Simulation summary

When BaAl2PbO6 (space group R-3) is calculated with HSE06+BSE, the binding energy of the lowest direct exciton is 0.850 eV, the energy of the lowest bright exciton is 3.675 eV and the refractive index at 589 nm with excitons is 1.980.

We ran HSE06+BSE on CaPb$_2$B$_6$O$_{12}$ (space group R-3, no. 148) (-1.5% biaxial strain in the (0001) plane) and found that its binding energy of the lowest direct exciton is 0.833 eV and its refractive index at 589 nm with excitons is 1.994.